Task: estimate the SevenNet-l3i5 (machine-learned potential) result for KCuF₂ [P4/mmm, #123].
Answer: lowest zone-center optical phonon frequency (negative if imaginary) -204.8 cm-1

As measured, unstrained PbTiO3 (P4mm) has an electronic permittivity of 7 (300 K) and a refractive index of 2.6977 (at 589 nm).
Q: What does DFT-PBEsol give for tetragonal lead titanate (-1.5% biaxial strain in the (110) plane)?
A: The lowest zone-center optical phonon frequency (negative if imaginary) is 82.08 cm-1, the average high-frequency dielectric constant is 7.391 and the direction-averaged n(0) is 2.719.

Q: What does DFT-PBE give for BaPd₂P₂ [P4/mmm, #123] (at 2 GPa)?
A: The lowest zone-center optical phonon frequency (negative if imaginary) is 87.22 cm-1.

Task: estimate the DFT-r2SCAN result for Li3PS4 [I-42m].
Answer: lowest zone-center optical phonon frequency (negative if imaginary) 104.0 cm-1

Task: estimate the SevenNet-0 (machine-learned potential) result for ordered HgS₀.₅Se₀.₅ [P3m1, #156] (-3% biaxial strain in the (0001) plane).
Answer: lowest zone-center optical phonon frequency (negative if imaginary) 16.00 cm-1

Q: What does MACE-MPA-0 (machine-learned potential) give for GeZn₂O₃ [P3m1, #156]?
A: The lowest zone-center optical phonon frequency (negative if imaginary) is -31.94 cm-1.

Q: What does DFT-PBE give for δ-AuSn (+1.5% shear strain between [0001] and [11-20]) (remark: doubtful: the differences between the cells may be largely numerical noise or rounding)?
A: The lowest zone-center optical phonon frequency (negative if imaginary) is 52.99 cm-1.

Task: estimate the PET-MAD-S 1.6+D3(BJ) (machine-learned potential) result for GaAl3N4 [P3m1] (+1.6% uniaxial strain along [0001], other dimensions held).
Answer: lowest zone-center optical phonon frequency (negative if imaginary) 134.7 cm-1

Task: estimate the EAM (force field) result for Fe₂Co₃Ni [Cm, #8].
Answer: lowest zone-center optical phonon frequency (negative if imaginary) 59.61 cm-1

Q: What does DFT (LDA) give for CuPt-ordered Ga₀.₅Al₀.₅As?
A: The lowest zone-center optical phonon frequency (negative if imaginary) is 64.03 cm-1.

Task: estimate the Stillinger-Weber (force field) result for ordered ZnSe₀.₅Te₀.₅ [P3m1, #156] (at 8 GPa).
Answer: lowest zone-center optical phonon frequency (negative if imaginary) 77.40 cm-1

Task: estimate the DFT-PBE result for KInS2 [R-3m] (on the lattice of KLuS2).
Answer: lowest zone-center optical phonon frequency (negative if imaginary) 87.07 cm-1, average high-frequency dielectric constant 5.535 and direction-averaged n(0) 2.353